Calculated properties

* amorphous In-Ga-Zn oxide (In:Ga:Zn = 2:3:1), Ga atom (bonded to 4 O; 3.24 Å from the defect) at an O vacancy (charge +2; the missing O was bonded to 1 In and 2 Ga; nearest metals Ga at 1.9 Å, Ga at 2.3 Å, In at 2.5 Å, In at 3.0 Å and Ga at 3.2 Å): r2SCAN (remark: such values missed their lab check; a learned potential made the glass) ⁷¹Ga QCC (C_Q) 23.7 MHz, quadrupolar asymmetry parameter ηQ 0.45
* amorphous indium gallium zinc oxide with an atomic ratio of In:Ga:Zn = 1:2:1, Ga atom (bonded to 4 O; 2.70 Å from the defect) at interstitial H (charge -1; as H on metal; nearest metals Ga at 1.6 Å, Ga at 2.7 Å, Zn at 2.7 Å, Zn at 3.0 Å and Zn at 3.3 Å): LAK on r²SCAN geometries (remark: such values missed their lab check; a learned potential made the glass; usually not the lowest form at this charge) ⁷¹Ga QCC (C_Q) 17.2 MHz
* amorphous Ga-Zn-O with Ga:Zn = 1:1, Ga atom (bonded to 4 O; 3.65 Å from the defect) at an O vacancy holding one H (charge +1; as H on metal; the missing O was bonded to 2 Ga and 1 Zn; nearest metals Ga at 1.8 Å, Zn at 2.0 Å, Ga at 3.1 Å, Ga at 3.5 Å and Zn at 3.6 Å): r2SCAN (remark: such values missed their lab check; a learned potential made the glass) ⁷¹Ga QCC (C_Q) -9.2 MHz, quadrupolar asymmetry parameter ηQ 0.23
* amorphous In-Ga-O with In:Ga = 2:1, Ga atom (bonded to 5 O at 1.85 to 2.03 Å), defect-free, melt-quenched sample 6: LAK on r²SCAN geometries (remark: such values missed their lab check; a learned potential made the glass) ⁷¹Ga QCC (C_Q) 10.1 MHz
* amorphous In-Ga-O with In:Ga = 1:5, Ga atom (with a share of the trapped electrons; neighbours O at 1.89, 1.95 and 1.98 Å; nearest metal Ga at 2.59 Å; 1.41 Å from the defect) at an O vacancy (charge 0; the missing O was bonded to 3 Ga; nearest metals Ga at 1.4 Å, Ga at 1.6 Å, Ga at 2.8 Å, Ga at 3.2 Å and Ga at 3.4 Å): HSE06 on r²SCAN geometries (remark: such values missed their lab check; a learned potential made the glass) ⁷¹Ga QCC (C_Q) -21.7 MHz, quadrupolar asymmetry parameter ηQ 0.66
* amorphous Ga-Zn-O with Ga:Zn = 2:1, Ga atom (bonded to 4 O; 3.14 Å from the defect) at interstitial H (charge +1; as a hydroxyl; nearest metals Ga at 2.3 Å, Ga at 2.6 Å, Ga at 2.7 Å, Ga at 3.1 Å and Ga at 3.3 Å): LAK on r²SCAN geometries (remark: such values missed their lab check; a learned potential made the glass; includes a lasting rearrangement of the glass) ⁷¹Ga QCC (C_Q) 16.8 MHz
* amorphous Ga-Zn-O with Ga:Zn = 5:1, Ga atom (bonded to 4 O; 3.87 Å from the defect) at an O vacancy (charge 0; the missing O was bonded to 3 Ga; nearest metals Ga at 1.5 Å, Ga at 1.6 Å, Ga at 2.8 Å, Ga at 3.1 Å and Ga at 3.7 Å): LAK on r²SCAN geometries (remark: such values missed their lab check; a learned potential made the glass) ⁷¹Ga QCC (C_Q) -34.3 MHz
* amorphous In-Ga-O with In:Ga = 1:1, Ga atom (neighbours O at 1.84, 1.89, 1.92 and 2.01 Å; H at 1.71 Å; nearest metal Ga at 2.90 Å; 1.71 Å from the defect) at interstitial H (charge -1; as H on metal; nearest metals Ga at 1.7 Å, Ga at 2.0 Å, In at 3.1 Å, In at 3.1 Å and In at 3.3 Å): LAK on r²SCAN geometries (remark: such values missed their lab check; a learned potential made the glass; usually not the lowest form at this charge; the sign means little, as η is near 1) ⁷¹Ga QCC (C_Q) -9.5 MHz, quadrupolar asymmetry parameter ηQ 1
* glassy Ga₂O₃, Ga atom (bonded to 5 O; 3.69 Å from the defect) at an O vacancy holding one H (charge -1; as H on metal; the missing O was bonded to 3 Ga; nearest metals Ga at 1.4 Å, Ga at 1.7 Å, Ga at 2.1 Å, Ga at 3.1 Å and Ga at 3.5 Å): r2SCAN (remark: such values missed their lab check; a learned potential made the glass; metals trap two of the electrons; the sign means little, as η is near 1) ⁷¹Ga QCC (C_Q) -18.7 MHz, quadrupolar asymmetry parameter ηQ 0.96
* amorphous In-Ga-O with In:Ga = 1:2, Ga atom (bonded to 5 O; 3.36 Å from the defect) at an O vacancy (charge +2; the missing O was bonded to 2 In and 1 Ga; nearest metals Ga at 2.0 Å, In at 2.1 Å, In at 2.5 Å, In at 3.0 Å and In at 3.2 Å): LAK on r²SCAN geometries (remark: such values missed their lab check; a learned potential made the glass) ⁷¹Ga QCC (C_Q) 25.3 MHz
* amorphous indium gallium zinc oxide with an atomic ratio of In:Ga:Zn = 3:2:1, Ga atom (with a share of the trapped electrons; neighbours O at 1.92, 1.94 and 1.96 Å; nearest metal In at 2.70 Å; 2.84 Å from the defect) at an O vacancy holding one H (charge -1; as H on metal; the missing O was bonded to 1 In and 2 Ga; nearest metals Ga at 1.8 Å, In at 2.4 Å, Ga at 2.8 Å, In at 3.4 Å and Ga at 3.5 Å): LAK on r²SCAN geometries (remark: such values missed their lab check; a learned potential made the glass; it may ionize in a larger cell; metals trap two of the electrons, and in HSE06 such forms are almost never as stable as charge +1) ⁷¹Ga QCC (C_Q) -19.3 MHz, quadrupolar asymmetry parameter ηQ 0.86
* amorphous Ga-Zn-O with Ga:Zn = 1:2, Ga atom (bonded to 4 O; 2.63 Å from the defect) at interstitial H (charge -1; as H on metal; nearest metals Ga at 1.7 Å, Zn at 1.7 Å, Ga at 2.6 Å, Zn at 2.9 Å and Zn at 3.3 Å): r2SCAN (remark: such values missed their lab check; a learned potential made the glass; usually not the lowest form at this charge) ⁷¹Ga QCC (C_Q) 10.4 MHz, quadrupolar asymmetry parameter ηQ 0.71
* amorphous indium gallium zinc oxide with an atomic ratio of In:Ga:Zn = 2:1:3, Ga atom (bonded to 4 O; 3.03 Å from the defect) at interstitial H (charge +1; as a hydroxyl; nearest metals Ga at 2.4 Å, Zn at 2.6 Å, Zn at 2.7 Å, In at 2.7 Å and Ga at 3.0 Å): LAK on r²SCAN geometries (remark: such values missed their lab check; a learned potential made the glass) ⁷¹Ga QCC (C_Q) 17.0 MHz